Computed values

r2SCAN meta-GGA gives a Ti-on-Hf substitution in HfO2 (space group Pca21) (N↑ − N↓ equivalent to 1 μB at q = -1 and 2 μB at q = -2) (remark: such barriers missed their lab check, and real ones can be far lower) a classical barrier for electron capture at charge state -1 (configuration-coordinate diagram) of 0.01 eV and an electron capture barrier from Marcus theory (initial charge state -1) of 0.01 eV.